Computed values

## NbPS (Immm), (001) surface, 17.8 Å film
DFT-PBE results
E_surf: 1.3 J m⁻²

## F2 Na1 Tl1(11-20) slab (R-3m), 7.0 Å film
DFT (LDA) results
E_surf: 0.5 J m⁻²

## OsSbSe (P21/c), (010) surface, 12.6 Å film
DFT-PBEsol results
E_surf: 1.3 J m⁻²

## ordered Ga0.2Al0.8P(11-20) slab (R3m), 3.9 Å film
PET-OMAD-S (machine-learned potential) results
E_surf: 0.8 J m⁻²

## Ge2STe (Cm), (010) surface, 4.0 Å film
SevenNet-0 (machine-learned potential) results
E_surf: 0.2 J m⁻²

## B2 Co1 Ni1(100) slab (C2/m), 3.6 Å film
PW91 results
remark: doubtful: it includes the strain energy of another functional's geometry
E_surf: 2.4 J m⁻²

## LiMg2Ga (Fm-3m), (110) surface, 6.9 Å film
DFT (LDA) results
E_surf: 0.7 J m⁻²

## TiTaS2 (Imm2), (100) surface, 6.6 Å film
DFT-PBEsol results
remark: doubtful: it includes the strain energy of another functional's geometry
E_surf: 1.8 J m⁻²

## Al4 As2 P1 Sb1(11-20) slab (P3m1), 10.2 Å film
DFT (r2SCAN) results
E_surf: 0.7 J m⁻²

## cubic CdS(110) slab (F-43m), 4.2 Å film
rSCAN results
remark: doubtful: it includes the strain energy of another functional's geometry
E_surf: 0.4 J m⁻²

## Bi2 O2 Se1(101) slab (I4/mmm), 11.1 Å film
WC results
remark: doubtful: it includes the strain energy of another functional's geometry
E_surf: 0.5 J m⁻²

## Ni1 Pd1 Si2(010) slab (Pmc2_1), 5.9 Å film
DFT-PBE results
E_surf: 1.7 J m⁻²